DFT results

Q: What does rev-vdW-DF2 give for CH2CHCCH2* + O* → CH2CCHCH* + OH* on Ru(10-15) (remark: this method missed its lab check)?
A: The activation barrier with respect to the separately adsorbed reactants is 1.50 eV.

Q: What does rev-vdW-DF2 give for the reaction Ir(MeCp)(chd)* + O* → Ir(cyclo[C(CH2)CHCHCHCH])(chd)* + OH* on Ir(111) (chd: 1,3-cyclohexadiene) (remark: this method missed its lab check)?
A: The activation barrier with respect to the separately adsorbed reactants is 0.97 eV.

Q: What does RPBE//rev-vdW-DF2 give for MoO2Cl2(a) + Si(CH3)3(a) → MoO2Cl(a) + SiCl(CH3)3(a) on a Mo(110) surface?
A: The activation barrier with respect to the separately adsorbed reactants is 1.80 eV.

Q: What does r²SCAN+rVV10//rev-vdW-DF2 give for the reaction Rh(Me-amd)(CO)2* + O* → Rh(CH3NC(CH3)NCH2)(CO)2* + OH* on Rh(111) (Me-amd: N,N'-dimethylacetamidinate) (remark: the same calculation in rev-vdW-DF2 missed its lab check; the slab's lower magnetic state isn't used)?
A: The activation barrier with respect to the separately adsorbed reactants is 1.44 eV.

Q: What does optB88-vdW//rev-vdW-DF2 give for the reaction MoI4* + Si* → MoI3* + SiI* on Si-terminated Mo3Si(110) (remark: the same calculation in rev-vdW-DF2 missed its lab check; only an estimate, as no saddle converged)?
A: The activation barrier with respect to the separately adsorbed reactants is 0.44 eV.

Task: estimate the rev-vdW-DF2 result for the reaction cyclo[CH2CH2CHCHCH2CHCHCH]* + O* → cyclo[CH2CHCHCH2CHCHCHCH]* + OH* on Cu(111) (remark: this method missed its lab check).
Answer: activation barrier with respect to the separately adsorbed reactants 0.56 eV

Q: What does RPBE//rev-vdW-DF2 give for Ni(acac)2* + O* → Ni(CH3C(O)CHC(CH2)O)(acac)* + OH* on Ni(111) (acac: acetylacetonate) (remark: the barrier may be too low, as DFT didn't follow the whole path)?
A: The activation barrier with respect to the separately adsorbed reactants is 0.69 eV.

Q: What does r²SCAN+rVV10//rev-vdW-DF2 give for the reaction MoF* + H* → Mo* + HF* on Si-terminated tetragonal MoSi2(112) (remark: the same calculation in rev-vdW-DF2 missed its lab check; the saddle is only one stage's, and another may be higher; DFT didn't follow the whole path; the top lies below the separated reactants or products)?
A: The activation barrier with respect to the separately adsorbed reactants is 2.16 eV.

Q: What does RPBE//rev-vdW-DF2 give for the reaction Ni(CH3CH(CH2)CH3)(tmeda)Cl* + H* → Ni(tmeda)Cl* + CH3CH(CH3)CH3* on Al/Ni-terminated NiAl(110) (tmeda: tetramethylethylenediamine) (remark: further bonds break past the saddle)?
A: The activation barrier with respect to the separately adsorbed reactants is 0.91 eV.

Task: estimate the RPBE//rev-vdW-DF2 result for the reaction AlH(CH3)2* + TiBr4* → AlH(CH3)2Br* + TiBr3* on Al-terminated γ-TiAl(110) (remark: may include the slab's own magnetism; the barrier may be too low, as DFT didn't follow the whole path).
Answer: activation barrier with respect to the separately adsorbed reactants 1.34 eV